Simulation summary

| compound | space group | functional | result |
|---|---|---|---|
| Ca2MnN3 | C2/c | r²SCAN | electron mass (along b) 1.2 m_e; electron mass (at 11° from the normal to the ab plane) 1.4 m_e; electron mass (at 11° from a) 3.0 m_e |
| NaYSi2O6 | C2/c | r²SCAN | electron mass (at 16° from [10−1]) 0.49 m_e; electron mass (at 24° from [101]) 0.50 m_e; electron mass (along b) 0.51 m_e |
| TlIn5S7 | P2_1/m | r²SCAN | electron mass (along b) 0.30 m_e; electron mass (along [10−1]) 0.46 m_e; electron mass (at 26° from the normal to the bc plane) 0.70 m_e |
| Th2PuO6 | P-3m1 | r²SCAN | electron mass (in the ab plane) 16 m_e |
| PbBi6S10 | R-3m | r2SCAN+rVV10 | electron mass (in the ab plane) 0.18 m_e |
| Ca5Al2Si3O14 | C2/c | r²SCAN | electron mass (along a) 0.49 m_e; electron mass (along b) 0.52 m_e; electron mass (normal to the ab plane) 0.74 m_e |
| lithium magnesium nitride (LiMgN) | Pnma | r²SCAN | electron mass (along a) 0.35 m_e; electron mass (along b) 0.38 m_e; electron mass (along c) 0.45 m_e |
| MnPaCl6 | P-31m | r2SCAN+U+rVV10 | electron mass (in the ab plane) 24 m_e; electron mass (along c) 2.9 m_e |
| MgCdCl4 | C2/m | r2SCAN+rVV10 | electron mass (at 11° from the normal to the bc plane) 0.63 m_e; electron mass (across that direction) 0.40 m_e |
| RuAsSe | P2_1 | r²SCAN | electron mass (along b) 0.71 m_e; electron mass (at 4° from the normal to the ab plane) 1.5 m_e; electron mass (at 4° from a) 1.7 m_e |
| BaAg2F4 | I4_1/a | r²SCAN | electron mass (in the ab plane) 0.70 m_e; electron mass (along c) 0.75 m_e |
| BaEuCu2Se2F2 | P4mm | r²SCAN | electron mass (in the ab plane) 0.28 m_e; electron mass (along c) 0.47 m_e |
| SrVSiO5 | C2/c | r2SCAN+U | electron mass (along c) 0.72 m_e; electron mass (normal to the bc plane) 17 m_e |
| Tl2Cr2SnS6 | P-31m | r²SCAN | electron mass (in the ab plane) 0.54 m_e; electron mass (along c) 0.45 m_e |
| VSb4O12 | P1 | r2SCAN+U | electron mass (at 4° from the normal to the ac plane) 1.6 m_e; electron mass (at 6° from [10−1]) 3.8 m_e; electron mass (at 18° from [101]) 5.1 m_e |
| Ho3ONSe2 | C2/m | r²SCAN | electron mass (along b) 0.39 m_e; electron mass (at 21° from [10−1]) 3.4 m_e; electron mass (at 5° from [101]) 5.3 m_e |
| TlSrSeBr | R3m | r2SCAN+rVV10 | electron mass (in the ab plane) 0.40 m_e; electron mass (along c) 0.50 m_e |
| strontium selenite (SrSeO3) | P2_1/m | r²SCAN | electron mass (at 5° from the normal to the bc plane) 1.1 m_e; electron mass (along b) 1.7 m_e; electron mass (at 5° from c) 3.7 m_e |
| AgBiP2S6 | P-1 | r2SCAN+rVV10 | electron mass (at 17° from [11−1]) 0.33 m_e; electron mass (at 12° from [111]) 0.44 m_e; electron mass (at 18° from [1−10]) 0.64 m_e |
| BaCdO2 | Pnma | r²SCAN | electron mass (along c) 0.33 m_e; electron mass (along a) 0.34 m_e; electron mass (along b) 0.35 m_e |
| Sr2YNi2AlO7 | Ima2 | r2SCAN+U | electron mass (along c) 1.3 m_e; electron mass (along b) 1.3 m_e; electron mass (along a) 1.3 m_e |
| MgCoTeO6 | P-31c | r2SCAN+U | electron mass (in the ab plane) 4.9 m_e; electron mass (along c) 23 m_e |
| Li2SrUCl8 | Cmmm | r2SCAN+U | electron mass (along b) 2.9 m_e |
| C12H11CdN9O3 | C2 | r2SCAN+rVV10 | electron mass (along c) 1.7 m_e; electron mass (along b) 14 m_e |
| Na4Ni3Sb2O10 | C2/m | r2SCAN+U | electron mass (along b) 0.39 m_e; electron mass (along a) 0.40 m_e; electron mass (normal to the ab plane) 0.49 m_e |
| Sr2AgGaF8 | C2/m | r²SCAN | electron mass (along a) 0.55 m_e; electron mass (normal to the ab plane) 0.75 m_e; electron mass (along b) 0.76 m_e |
| Na2BaPbCl6 | R3 | r2SCAN+rVV10 | electron mass (in the ab plane) 1.3 m_e; electron mass (along c) 0.88 m_e |
| Fe7O8 | P-1 | r2SCAN+U | electron mass (along b) 5.5 m_e |
| BaCdSbCl | P4/nmm | r2SCAN+rVV10 | electron mass (in the ab plane) 0.13 m_e; electron mass (along c) 1.9 m_e |
| CoAlO3 | R-3 | r2SCAN+U | electron mass (in the ab plane) 2.7 m_e; electron mass (along c) 1.9 m_e |
| Sr3GeO5 | I4cm | r²SCAN | electron mass (in the ab plane) 0.44 m_e; electron mass (along c) 0.39 m_e |
| cesium lanthanum double tungstate (CsLaW2O8) | C2/c | r²SCAN | electron mass (at 11° from the normal to the bc plane) 2.5 m_e; electron mass (at 11° from c) 3.2 m_e; electron mass (along b) 20 m_e |